Calculated properties

At the DFT-r2SCAN level, triclinic Ti₃MgLa₂Sr₂O₁₂ (#1) shows a centre of the most intense infrared absorption band of 103 cm-1, an infrared intensity I_IR of the strongest IR-active phonon of 2871 km/mol, an infrared intensity sum of 29213 km/mol and a highest polar longitudinal optical phonon frequency of 784 cm-1. According to DFT-r2SCAN, monoclinic V₂MgO₆ (#12) has a centre of the most intense infrared absorption band of 562 cm-1, an infrared intensity I_IR of the strongest IR-active phonon of 3518 km/mol, an infrared intensity sum of 9202 km/mol and a highest polar longitudinal optical phonon frequency of 1068 cm-1. At the DFT-r2SCAN level, orthorhombic ZnSrO₂ (#33) shows a centre of the most intense infrared absorption band of 343 cm-1, an infrared intensity I_IR of the strongest IR-active phonon of 618 km/mol, an infrared intensity sum of 2049 km/mol and a highest polar longitudinal optical phonon frequency of 587 cm-1. At the DFT-r2SCAN level, orthorhombic BaO₂ (#62) shows a centre of the most intense infrared absorption band of 138 cm-1, an infrared intensity I_IR of the strongest IR-active phonon of 210 km/mol, an infrared intensity sum of 930 km/mol and a highest polar longitudinal optical phonon frequency of 931 cm-1. According to r²SCAN+U and HSE06, monoclinic Cr₃RbO₈ (#12) has a centre of the most intense infrared absorption band of 829 cm-1, an infrared intensity I_IR of the strongest IR-active phonon of 3570 km/mol, an infrared intensity sum of 9659 km/mol and a highest polar longitudinal optical phonon frequency of 1039 cm-1. At the r²SCAN+rVV10 and HSE06 level, tetragonal Fe₂Ba₄S₄I₅ (#87) shows a centre of the most intense infrared absorption band of 379 cm-1, an infrared intensity I_IR of the strongest IR-active phonon of 487 km/mol, an infrared intensity sum of 2022 km/mol and a highest polar longitudinal optical phonon frequency of 387 cm-1. According to DFT-r2SCAN, tetragonal Ti₂Ca₂SrO₇ (#139) has a centre of the most intense infrared absorption band of 50 cm-1, an infrared intensity I_IR of the strongest IR-active phonon of 5312 km/mol, an infrared intensity sum of 20292 km/mol and a highest polar longitudinal optical phonon frequency of 791 cm-1. According to r²SCAN and PBEsol+U, tetragonal FeCuCa₂O₃Se (#129) has a centre of the most intense infrared absorption band of 298 cm-1, an infrared intensity I_IR of the strongest IR-active phonon of 1697 km/mol, an infrared intensity sum of 6352 km/mol and a highest polar longitudinal optical phonon frequency of 736 cm-1. At the r²SCAN+rVV10 and r²SCAN level, SrCuSbSe3 (P21/m) shows a centre of the most intense infrared absorption band of 109 cm-1, an infrared intensity I_IR of the strongest IR-active phonon of 522 km/mol, an infrared intensity sum of 2257 km/mol and a highest polar longitudinal optical phonon frequency of 203 cm-1. At the DFT-r2SCAN level, rhombohedral Sr₃B₂O₆ (#167) shows a centre of the most intense infrared absorption band of 1205 cm-1, an infrared intensity I_IR of the strongest IR-active phonon of 3366 km/mol, an infrared intensity sum of 7431 km/mol and a highest polar longitudinal optical phonon frequency of 1329 cm-1. According to DFT-r2SCAN, hexagonal Ta₆Ba₃Si₄O₂₆ (#189) has a centre of the most intense infrared absorption band of 753 cm-1, an infrared intensity I_IR of the strongest IR-active phonon of 12743 km/mol, an infrared intensity sum of 58979 km/mol and a highest polar longitudinal optical phonon frequency of 1233 cm-1. At the r²SCAN+U and HSE06 level, orthorhombic MnY₂SbO₇ (#74) shows a centre of the most intense infrared absorption band of 398 cm-1, an infrared intensity I_IR of the strongest IR-active phonon of 1591 km/mol, an infrared intensity sum of 9229 km/mol and a highest polar longitudinal optical phonon frequency of 756 cm-1.